Simulation summary

At the rev-vdW-DF2 level, the Si/Ti-terminated (131) surface of C54-type TiSi2 containing one Pd-on-Ti point defect 4.6 Å deep (axis convention a < b < c) shows a vertical position of Pd above the clean surface's outermost atoms of -4.59 angstrom, a Δr(Pd) relative to the lattice site of 0.02 angstrom, a Pd–Si nearest-neighbour distance of 2.56 angstrom, a Pd Bader charge of -0.64 e and a max. host atom displacement of 0.26 angstrom.

At the rev-vdW-DF2 level, the (112) slab of tetragonal WSi2 with one Pd atom substituted at the W site 1.2 Å below its Si-terminated surface shows a vertical position of Pd above the clean surface's outermost atoms of -1.36 angstrom, a Δr(Pd) relative to the lattice site of 0.16 angstrom, a Pd–Si nearest-neighbour distance of 2.52 angstrom, a Pd Bader charge of -0.71 e and a max. host atom displacement of 0.26 angstrom.